Calculated properties

| crystal | space group | case | functional | result | measured |
|---|---|---|---|---|---|
| B19 MoRh | Pmma | (001) surface, 4.8 Å film | DFT-PBEsol | calculated band gap 0.0 eV | bulk MoRh (phase not stated): band gap 0 eV (a metal, no gap) |
| SnGeSi2O8 | P1 | - | MACE-MPA-0+D3(BJ) (machine-learned potential) | bulk modulus 15 GPa | - |
| Sc4CuC2Sb | P-6m2 | As substituting for Sb, 1 in 4 | optPBE-vdW | density of states within about 0.4 eV of the Fermi level 0.526 states/eV per atom | - |
| Cu2Pd6Ge | P-62m | O(i)^0 center, 27-atom cell | HISS | density of states within about 0.4 eV of the Fermi level 0.288 states/eV per atom | - |